Compound & System & Theory & Remark & Quadrupole coupling C_Q of ⁷¹Ga [MHz] \\
\hline
reduced-density amorphous InGaZnO$_{4}$ (ρ = 4.75 g cm⁻³) & Ga atom (bonded to 4 O at 1.80 to 1.89 Å) (the lower in coupling of 2 such), quenched, defect-free, sample ID 8 & LAK on r2SCAN geometries & such values missed their lab check; a learned potential made the glass & 19.7 \\